DFT results

Task: estimate the HSE06 on r2SCAN geometries result for an O atom (bonded to 4 In; 3.40 Å from the defect) at an O vacancy with one H 2.8 Å away (charge -1; as H on metal; the missing O was bonded to 4 In; the metals nearest to the vacant site are In at 1.8 Å, In at 2.1 Å, In at 2.1 Å, In at 2.6 Å and In at 3.7 Å) in a-In2O3 (remark: such values missed their lab check; a learned potential made the glass; it may ionize in a larger cell; metals trap two of the electrons, and in HSE06 such forms are almost never as stable as charge +1; the sign means little, as η is near 1).
Answer: ¹⁷O quadrupolar coupling constant C_Q -2.05 MHz

Q: What does LAK on r2SCAN geometries give for an O atom (bonded to 1 In and 3 Zn; 2.91 Å from the defect) at an O vacancy (charge +2; the missing O was bonded to 4 In; nearest metals In at 1.7 Å, In at 2.5 Å, In at 2.7 Å, In at 2.7 Å and Zn at 3.5 Å) in amorphous In-Zn oxide (In:Zn = 1:1) (remark: such values missed their lab check; a learned potential made the glass; the structure isn't a minimum in HSE06)?
A: The ¹⁷O quadrupolar coupling constant C_Q is -3.89 MHz.

Q: What does LAK on r2SCAN geometries give for an O atom (bonded to 3 Ga at 1.82 to 2.01 Å) in amorphous oxide with a metal composition of In:Ga:Zn = 1:4:1 (defect-free, quenched sample 7) (remark: such values missed their lab check; a learned potential made the glass)?
A: The ¹⁷O quadrupolar coupling constant C_Q is 4.68 MHz.

Task: estimate the r2SCAN with semicore states result for an O atom (bonded to 2 In and 2 Ga at 1.87 to 2.26 Å) in amorphous In-Ga-Zn oxide (In:Ga:Zn = 4:1:1) (defect-free, quenched sample 5) (remark: such values missed their lab check; a learned potential made the glass; the sign means little, as η is near 1).
Answer: ¹⁷O quadrupolar coupling constant C_Q -0.93 MHz